First-principles data

3C-SiC (F-43m) with In on 6.25% of the C sites (3.0×10²¹ cm⁻³), periodic array of neutral dopants, at the undoped r2SCAN lattice, no spin-orbit coupling | r2SCAN (remark: not checked against measurements; the valence band edge is ill-defined) | calculated mean energy of the minority-spin In p level in the gap (above the valence band edge): 1.41 eV | calculated bottom of the minority-spin In p level in the gap (above the valence band edge): 0.94 eV | calculated top of the minority-spin In p level in the gap (above the valence band edge): 1.88 eV | filling of the minority-spin In p level in the gap: 79 % | share on In of the minority-spin In p level in the gap: 31 %